Computed values

We ran HSE06 on NiPt2Hf (#123) and found that its density of states within about 0.4 eV of the Fermi level is 0.153 states/eV per atom.
We ran SG4 on NbRh (Pmma) and found that its density of states within about 0.4 eV of the Fermi level is 0.909 states/eV per atom.
We ran HSE06 on a Co_{Pd} center (5-fold site) in AgPd3Ca2Sb4 (#21) (1/9 substitution) and found that its density of states within about 0.4 eV of the Fermi level is 0.325 states/eV per atom.
We ran LDA on Sn2Ni (#62) and found that its density of states within about 0.4 eV of the Fermi level is 0.492 states/eV per atom.
When a Ru_{Co} center in Al2CoRh (#225) (1/8 substitution) is calculated with AM05, the density of states within about 0.4 eV of the Fermi level is 0.344 states/eV per atom.
When a Ti_{Hf} center (12-fold site) in Ni7Hf3 (#2) (16.7% Ti substitution) is calculated with OFR2, the density of states within about 0.4 eV of the Fermi level is 0.704 states/eV per atom.
We ran MS0 on a neutral V_{Cu} center in AlCuTi4 (#123) (24-atom simulation cell) (remark: doubtful: the average over energy may be far from the value at the Fermi level itself, and can even change the other way) and found that its density of states within about 0.4 eV of the Fermi level is 0.889 states/eV per atom.
We ran HSE06 on a neutral V_{In} center (8-fold site) in In3Zn8Ca3 (#12) (28-atom simulation cell) and found that its density of states within about 0.4 eV of the Fermi level is 0.371 states/eV per atom.
We ran PBEsol+SOC on a Pt_{Au} center in Al3Au2Y3 (#189) (25% Pt substitution) and found that its density of states within about 0.4 eV of the Fermi level is 0.662 states/eV per atom.
When Ti2Se (C2/m) is calculated with PBEsol, the density of states within about 0.4 eV of the Fermi level is 0.940 states/eV per atom.
When an As_{Sn} center in GeSi2C2Sn (#186) (1/8 substitution) is calculated with HSE03, the density of states within about 0.4 eV of the Fermi level is 0.136 states/eV per atom.
We ran vdW-DF3-opt2 on Ca3GeN (Pm-3m) and found that its density of states within about 0.4 eV of the Fermi level is 0.684 states/eV per atom.